Computed values

crystal	space group	case	theory	surface energy γ [J m-2]
SrAg2V4O12	P4/nbm	(110) surface, ending in half a plane of SrAg over 2 O	r2SCAN	0.7
Y4C3	I-43d	(110) surface, ending in half a plane of Y over Y	r2SCAN	1.8
Os4PrB4(0 0 1) surface	P42/n	outermost layer Os2B2, subsurface Pr	r2SCAN	3.0
Si7C(1 0 0) surface	P-43m	outermost layer a half layer of Si, subsurface 2 Si and SiC	r2SCAN	1.3
Hf3P2(1 0 0) surface	Pnma	outermost layer Hf, subsurface P	r2SCAN	1.8
CaGeO3 wollastonite(0 1 -1) surface	P-1	outermost layer O, subsurface 2 O	r2SCAN	1.1
Rb2Se5(0 0 1) surface	P212121	outermost layer Se, subsurface RbSe	r2SCAN+rVV10	0.2
K2NiF4-type CrSr2O4(0 0 1) surface	-	outermost layer O, subsurface Sr	r2SCAN+U	0.7